We ran a collision-limit estimate on CCSD(T)//PBE0-D3(BJ) on the gas-phase reaction AgCl(CNMe) → AgCl + CNMe (CNMe: methyl isocyanide) (remark: not checked against measurements) and found that its log10 of an upper bound on the high-pressure rate constant in s⁻¹ at 200 °C is -0.4, its log10 of an upper bound on the high-pressure rate constant in s⁻¹ at 300 °C is 2.8 and its log10 of an upper bound on the high-pressure rate constant in s⁻¹ at 400 °C is 5.0. When the reaction [C4H9S]* + Hf(NMe2)4 → NMe2* + [C4H9S]Hf(NMe2)3 (Hf(NMe2)4 = tetrakis(dimethylamido)hafnium) at a full inhibitor layer of butanethiol (bound by BuSH → C4H9S* + H*; 5.1 per nm²), less one molecule per cell, on bare C54-TiSi2(001) (1.57 nm² cell) is calculated with rev-vdW-DF2//r²SCAN+rVV10 (remark: not checked against measurements; the slab has a lower form), the reaction energy including product desorption, relative to the separated reactants is 1.15 eV. We ran LAK on r²SCAN geometries on a Ga atom (bonded to 4 O; 3.97 Å from the defect) at interstitial H (charge -1; as H on metal; nearest metals Zn at 1.6 Å, In at 2.1 Å, Zn at 2.8 Å, In at 3.0 Å and Ga at 3.3 Å) in amorphous InGaZnO4 (remark: such values missed their lab check; a learned potential made the glass; usually not the lowest form at this charge) and found that its ⁷¹Ga quadrupolar coupling constant C_Q is 6.1 MHz. We ran transition-state theory on ωB97M-V//r²SCAN+rVV10 on the reaction Mo(cht)(CO)3 → Mo(cht)(CO)2* + CO (Mo(cht)(CO)3 = tricarbonyl(cycloheptatriene)molybdenum) at a full inhibitor layer of bis(dimethylamino)dimethylsilane (bound by SiMe2(NMe2)2 + H* → SiC4H12N* + C2H7N; 1.8 per nm²), less one molecule per cell, on a-Al$_2$O$_3$ with an OH site density of 7.2 sites/nm² (in-plane cell area 1.11 nm², pressure of the gas 10 Pa) (remark: not checked against measurements; one patch of a glass that a learned potential made; the slab has a lower form; with estimated vibrations) and found that its log10 of the net rate per site in s⁻¹ at 150 °C, for this reaction in the absence of competing ones is -7.4, its log10 of the net rate per site in s⁻¹ at 250 °C, for this reaction in the absence of competing ones is -6.4 and its log10 of the net rate per site in s⁻¹ at 350 °C, for this reaction in the absence of competing ones is -5.7.